Calculated properties

* O dangling bond (backed by two Hf) with Cl in place of the O near the interface of amorphous HfO2 on monolayer WSe2, at a depth of 1.1 Å in amorphous HfO2 from interface 1: HSE06+D3(BJ) (remark: one site in one model; not checked against measurements) passivation reaction energy (negative if exothermic) exchanging atoms with Cl2 molecules and O2 molecules (Fermi level at mid-gap of monolayer WSe2) 0.89 eV
* O dangling bond (backed by one Si) with Cl in place of the O near the interface of SiO2 on Si(001) (model 3), at a depth of 5.4 Å in amorphous SiO2 from interface 1: HSE (remark: one site in one model; not checked against measurements) passivation reaction energy (negative if exothermic) exchanging atoms with Cl2 molecules and O2 molecules (Fermi level at mid-gap of Si) -0.51 eV